Computed values

crystal, symmetry, functional, remark, mixing energy relative to WS3 and MoS3 in the P4/ncc structure [meV per atom]
tetragonal molybdenum tungsten sulfide MoWS6, P4cc, r2SCAN+D3(BJ), doubtful: the cell and its end members may not have kept one structure, -0.364